Simulation summary

1. gas-phase oxidative addition of SiH2Cl2 to Ru(CO)4 to form RuH(SiHCl2)(CO)4: ωB97M-V//ωB97X-D3(BJ) (remark: this method missed its lab check on transition metals' reaction enthalpies) enthalpy change from reactants to products at 298 K -170.2 kJ/mol, Gibbs free energy of the products relative to the reactants at 100 °C and 1 bar -103.4 kJ/mol, Gibbs free energy of the products relative to the reactants at 200 °C and 1 bar -85.0 kJ/mol, Gibbs free energy of the products relative to the reactants at 300 °C and 1 bar -66.7 kJ/mol, Gibbs free energy of the products relative to the reactants at 400 °C and 1 bar -48.5 kJ/mol
2. LaRu4B4 in P42/n, r2SCAN structure: r²SCAN + Boltzmann transport with a constant mean free path (remark: this method missed its lab check) low-field Hall coefficient R_0 for H ∥ a at T = 295 K 6.13 ×10⁻¹⁰ m³/C, R_H (ordinary, B → 0, B ∥ c, T = 295 K, negative if electron-like) 2.15 ×10⁻¹⁰ m³/C, direction-averaged ordinary low-field Hall coefficient R_H at 295 K (negative for electrons) 4.80 ×10⁻¹⁰ m³/C
3. bare TiN(100) slab, reaction Ru(PhEt)(Et-chd) → Ru(PhEt)* + Et-chd* (Ru(PhEt)(Et-chd) = (1-ethyl-1,4-cyclohexadiene)(ethylbenzene)ruthenium) at a full inhibitor layer of 3-hexyne (bound by hexyne → C6H9* + ½ H2; 2.8 per nm²), 1.78 nm² cell, gas at 10 Pa: transition-state theory on optB88-vdW//r²SCAN+rVV10 (remark: not checked against measurements; from a constrained structure, not a true saddle; the final products' energy is unknown; with estimated vibrations) log10 of net reaction events per site per second at 150 °C, disregarding competing reactions -39.8, log10 of net reaction events per site per second at 250 °C, disregarding competing reactions -32.4, log10 of net reaction events per site per second at 350 °C, disregarding competing reactions -27.4
4. amorphous InGaZnO4 of low density (4.75 g/cm³), O atom (neighbours Ga at 1.88 Å (which has 4 O), Ga at 2.03 Å (5 O), In at 2.22 Å (5 O), In at 2.27 Å (5 O)), defect-free, quenched sample 3, 1 eV broadening, energy scale calibrated to ZnO's measured peak: r²SCAN with half a core hole (remark: such values missed their lab check; a learned potential made the glass) position of the 5th of 5 absorption peaks at the O K edge 543.7 eV
5. one Sb atom on a free-standing h-BN sheet, one layer thick, with a 21.8° grain boundary built from 5-7 dislocation cores with B-B bonds: HSE06+rVV10 on r²SCAN+rVV10 geometries (remark: the same calculation in r2SCAN+rVV10 missed its lab check) binding energy at the most stable site, relative to the free atom (positive = bound) 0.32 eV, penetration transition-state energy vs. free atom 5.96 eV, lowest-energy-site energy with respect to an adatom on the pristine monolayer -0.14 eV, energy difference between the penetration transition state and an adatom on the pristine sheet, positive if the transition state is higher 6.14 eV
6. perovskite CaTiO3 with 1 Al for Ti and 1 F for O in 8 formula units, lowest arrangement found, stress-free, space group P1, pseudocubic axes a ≤ b ≤ c: r²SCAN+rVV10 (remark: this method missed its lab check; the cell is polar, so this may be a frozen ferroelectric's response) soft-mode frequency (E ∥ a) 98 1/cm, soft-mode frequency (E ∥ b) 81 1/cm, c-axis soft-mode frequency 87 1/cm, soft-mode fraction of the ionic dielectric constant along a 0.22, relative weight of the soft mode in the phonon part of the permittivity (E ∥ b) 0.44, soft-mode fraction of the ionic dielectric constant along c 0.56
7. BN(C(CH3)(NCH(CH3)2))(CH(CH3)2) adsorbed on the Cu(111) surface: rev-vdW-DF2 closest B(ads)–Cu(surf) contact 1.97 angstrom, closest N(ads)–Cu(surf) contact 2.04 angstrom, B–N bond length in the adsorbate 1.44 angstrom, longest N-C bond length in the adsorbate 1.50 angstrom, maximum C–C bond distance in the adsorbate 1.53 angstrom
8. Si1 Zr2 in No. 140, silicon-on-zirconium antisite: DFT-r2SCAN point-defect relaxation volume from a 192-site supercell calculation -5.9 Å3, nearest defect atom–Si distance 2.63 angstrom, off-center displacement of the Si defect atom 0.47 angstrom
9. amorphous oxide with a metal composition of In:Ga:Zn = 2:1:2, O atom (bonded to 2 In, 1 Ga and 1 Zn; 2.27 Å from the defect) at interstitial H (charge +1; as a hydroxyl; nearest metals Ga at 2.3 Å, Zn at 2.4 Å, Ga at 2.5 Å, Ga at 2.9 Å and In at 3.3 Å): LAK on r²SCAN geometries (remark: such values missed their lab check; a learned potential made the glass; includes a lasting rearrangement of the glass) NQCC C_Q for ¹⁷O -2.19 MHz
10. (100) silicon with a 2×1 dimer reconstruction and every dimer atom singly F-terminated, etch step (*O)2(*SiF)SiF + HF(g) → (*O)2SiF2 + *SiHF (HF breaking the Si-Si dimer bond; O inserted in two of its back bonds), 1.18 nm² cell: RPBE//r²SCAN+rVV10 (remark: not checked against measurements) pre-reaction adsorption energy (negative = favorable) 0.06 eV, product energy minus the sum of the isolated reactant energies -1.43 eV
11. Ir in Fm-3m, interstitial Br, most stable site, Br next to 4 Ir, Br taken from Br2 gas: r²SCAN+rVV10 on rescaled r²SCAN geometries (remark: not checked against measurements; the small cell strains the interstitial, raising its energy) solution energy without ZPE correction 11.02 eV, ΔE_sol (with r2SCAN ZPE correction) 11.08 eV
12. β-ZrF4 (-111) surface, ligand transfer F* + SiCl4 → Cl* + SiFCl3, which hands Cl to a top Zr atom (originally bonded to 6 F), 1.80 nm² cell: transition-state theory on HSE06-D3(BJ)//r²SCAN+rVV10 (remark: r2SCAN+rVV10 missed its lab check on barriers) lg(r/s⁻¹) per free surface site at 150 °C, starting from the gas at a pressure of 1 Torr -5.8, lg(r/s⁻¹) per free surface site at 250 °C, starting from the gas at a pressure of 1 Torr -4.6, lg(r/s⁻¹) per free surface site at 350 °C, starting from the gas at a pressure of 1 Torr -3.8, log10 k_ads→TS (s⁻¹) at 150 °C, adsorbed state as reactant -1.1, log10 k_ads→TS (s⁻¹) at 250 °C, adsorbed state as reactant 1.3, log10 k_ads→TS (s⁻¹) at 350 °C, adsorbed state as reactant 2.8
13. Si(001)/SiO2 interface, Si dangling bond (backed by three Si, a model of the Pb1 centre) near the interface, 0.6 Å into the Si from interface 2, total charge 0, reaction: Si-H + HCl → Si-Cl + H2: HISS (remark: one path at one site in one model; not checked against measurements) energy of the reaction's starting structure, taking the isolated uncharged passivated site plus HCl in vacuum as zero 0.83 eV, transition state (TS) energy with the non-interacting neutral passivated defect and HCl gas molecule as the reference 2.06 eV, product-state energy referenced to the isolated neutral passivated defect and gaseous HCl 0.24 eV, reaction energy from isolated reactants to isolated products -0.18 eV
14. monoclinic ZrO2, magnesium substituting for zirconium, charge 0, atom: Zr with 6 O at 2.06 to 2.23 Å, 3.7 Å from the defect: r²SCAN ΔSCF (remark: such values missed their lab check, which had only other elements) ΔE_B(Zr 3d) relative to the perfect crystal 0.03 eV, initial-state Zr 3d binding-energy shift with respect to the pristine crystal 0.02 eV, final-state term of the Zr 3d CLS (referenced to the defect-free bulk) 0.01 eV
15. amorphous HfO2 surface with an OH density of 6.7 nm⁻², reaction MoCl5 → MoCl4* + Cl* at a full inhibitor layer of acetylacetone (enol) (bound by Hacac + OH* → C5H7O2* + H2O; 3.3 per nm²), less one molecule per cell,, 1.19 nm² cell, gas at 10 Pa: transition-state theory on r²SCAN+rVV10 (remark: not checked against measurements; from a constrained structure, not a true saddle; one patch of a glass that a learned potential made; the top may be a constrained point on the way into the layer; with estimated vibrations) log₁₀ of the Arrhenius prefactor for the surface reaction starting from the adsorbed state, in s⁻¹, at 400 °C 12.0, log10 k_fwd (k_fwd in s⁻¹, adsorbed reactant) at 400 °C 8.2
16. an intermediate of the gas-phase ligand exchange Ti(N(CH3)2)2Cl2 + AlH3 → TiH(N(CH3)2)Cl2 + AlH2(N(CH3)2), singlet, with both the old and the new bonds: ωB97X-D3(BJ) titanium–nitrogen distance for the bond that the reaction cleaves 2.07 angstrom, Ti-N MBO (bond broken on reaction) 0.63, aluminum–hydrogen distance for the bond that the reaction cleaves 1.68 angstrom, Al-H MBO (bond broken on reaction) 0.53, r(Ti–H) for the bond made in the reaction 1.92 angstrom, Ti–H Mayer BO (bond made in the reaction) 0.42
17. interstitial H near the strained-Si0.5Ge0.5/Si(001) interface (pseudomorphic), 6.8 Å into the Si from interface 1, bonded to 2 Si at charge +1, bonded to 1 Si at charge -1: TASK (remark: one site in one model; the same calculation in HSE06 missed its lab check) effective electron correlation energy, U_eff, of the defect in charge state 0 -0.16 eV
18. dissociation of adsorbed CH3CH(CH2)CH3 into CH3C(CH2)CH3* and H* on Al-terminated Al3Ti(110): rev-vdW-DF2 (remark: not checked against measurements) reaction energy with each species adsorbed separately 0.34 eV
19. W(110) (clean surface), reaction SiMe2Cl2 → SiC2H6* + Cl* + Cl* (in which further bonds part too; SiMe2Cl2 = dichlorodimethylsilane), 1.13 nm² cell, gas at 10 Pa: transition-state theory on r²SCAN+rVV10 (remark: this method missed its lab check on sticking probabilities) Arrhenius activation energy referenced to the adsorbed state at 250 °C 0.38 eV, log₁₀ of the Arrhenius prefactor for the surface reaction starting from the adsorbed state, in s⁻¹, at 250 °C 12.1, log10 k_fwd (k_fwd in s⁻¹, adsorbed reactant) at 250 °C 8.4, decadic logarithm of the reaction probability per incident molecule at 250 °C -0.8
20. reaction C2H6* → 2 CH3* on Si-terminated C49-TiSi2(021) (axes a < c < b): optB88-vdW//rev-vdW-DF2 (remark: the same calculation in rev-vdW-DF2 missed its lab check) reaction barrier measured from the adsorbed reactant 2.27 eV, apparent activation barrier, referenced to the gas-phase reactant 2.01 eV
21. an adlayer of acac on Al/Ni-terminated NiAl(110), 1.64 nm² cell, acac: acetylacetonate: rev-vdW-DF2 (remark: not checked against measurements) average formation energy per adsorbate at a coverage of 0.6 nm⁻², relative to gas-phase CH4, H2O and H2 4.01 eV, average formation energy per adsorbate at a coverage of 1.2 nm⁻², relative to gas-phase CH4, H2O and H2 3.98 eV, average formation energy per adsorbate at a coverage of 1.8 nm⁻², relative to gas-phase CH4, H2O and H2 3.96 eV, average formation energy per adsorbate at a coverage of 2.4 nm⁻², relative to gas-phase CH4, H2O and H2 3.96 eV, average formation energy per adsorbate at a coverage of 3.0 nm⁻², relative to gas-phase CH4, H2O and H2 4.06 eV, average formation energy per adsorbate at a coverage of 3.7 nm⁻², relative to gas-phase CH4, H2O and H2 4.36 eV
22. gas-phase dissociative ionization e⁻ + SiMe4 → SiMe3 + CH3⁺ + 2 e⁻: B2GP-PLYP-D3(BJ)//ωB97X-D3(BJ) (remark: not checked against measurements) thermochemical threshold E_th(0 K) 13.63 eV
23. the gas-phase dissociation CF2I2 → CFI2 + F: CCSD(T)//ωB97X-D3(BJ) (remark: not checked against measurements) D_0 4.68 eV
24. amorphous Al2O3 with 7.2 OH per nm², reaction C3H9Si* + H2O → C3H10OSi + H* at a full inhibitor layer of (dimethylamino)trimethylsilane (bound by SiMe3(NMe2) + H* → SiC3H9* + C2H7N; 2.7 per nm²), 1.11 nm² cell: r²SCAN+rVV10 (remark: this method missed its lab check on layers' densities and losses; a higher saddle may lie on the way; a lower path may exist; one patch of a glass that a learned potential made; the slab has a lower form) barrier height measured from the adsorbed state 1.81 eV, TS energy relative to separated reactants 0.90 eV
25. acetone adsorbed on amorphous SiO2 with 4.1 OH per nm², coverage 0.69 per nm², intact: r²SCAN+rVV10 (remark: one small patch, and a learned potential made the glass; the surface is metastable, as it has a lower form; at best metastable, as a reacted form is lower in r2SCAN+rVV10) slab deformation energy 0.22 eV, adsorbate preparation energy 0.02 eV, interaction energy between the deformed adsorbate and the deformed surface -1.41 eV, nonlocal correlation contribution to the adsorption energy (dispersion) -0.27 eV
26. Cl-terminated Si0.5Ge0.5(100)-(2×1) (one Cl per dimer atom) after adsorption of 3.3 O atoms/nm², reaction H2O(g) → O(surface) + H2(g), 1.23 nm² cell: RPBE//r²SCAN+rVV10 (remark: r2SCAN+rVV10 missed its lab check on metals; a rebuilt layer, which a real surface needn't reach; one random arrangement of the alloy) mean ΔE_rxn from zero up to this coverage -0.74 eV
27. aqueous half-reaction [MoOF4(H2O)] + e⁻ ⇌ [MoOF4(H2O)]⁻: ωB97M-V/SMD//B3LYP-D4 with no outer waters and a literature proton hydration energy (remark: this method missed its lab check; the method's mean absolute error on like measurements is 0.49 V) standard redox potential (vs. SHE) 1.23 V
28. reaction Ru(C6H6)(chd)* → Ru(cyclo[CH2CHCHCHCHCH])(C6H6)* + H* on Ru(0001) precovered with 10.1 H per nm², 1.59 nm² cell, chd: 1,3-cyclohexadiene: harmonic transition-state theory on r²SCAN+rVV10//rev-vdW-DF2 (remark: the same calculation in rev-vdW-DF2 missed its lab check on clean surfaces' barriers; the search may have missed a lower arrangement of the layer; any barrier to entering the layer is left out; may be too fast, as any rise to the separated fragments isn't counted) decadic logarithm of the reactive sticking coefficient at 300 °C in the absence of blocking by the layer -0.1
29. zinc-blende BP in No. 216, nickel at an interstitial site, neutral, 1e20 defects/cm³, 300 K, relaxation-time approximation: r²SCAN + T-matrix and Boltzmann transport (remark: this method missed its lab check) phonon frequency f_50 at 50% of the accumulated κ_ph 6.4 THz, phonon MFP Λ at κ_cum/κ_L = 50% 160 nm
30. reaction Co(SiH3)(CO)3(g) + e⁻ → Co(CO)3⁻(g) + SiH3(g): ωB97M-V//ωB97X-D3(BJ) (remark: not checked against measurements; the double hybrid and the other functionals disagree) thermochemical threshold E_th(0 K) 0.71 eV
31. amorphous In-Ga oxide (In:Ga = 3:1), In atom (bonded to 5 O at 2.06 to 2.22 Å), defect-free, quenched sample 3: r²SCAN with semicore states (remark: such values missed their lab check, which had only other elements; a learned potential made the glass) nuclear quadrupole interaction constant C_Q(¹¹⁵In) 198 MHz
32. reaction ScI* → Sc* + I* on Al/Sc-terminated Al3Sc(111) precovered with 13.8 Al per nm², 1.16 nm² cell: r²SCAN+rVV10//rev-vdW-DF2 (remark: this method puts whole depositions too far uphill) reaction energy with each species adsorbed separately 1.12 eV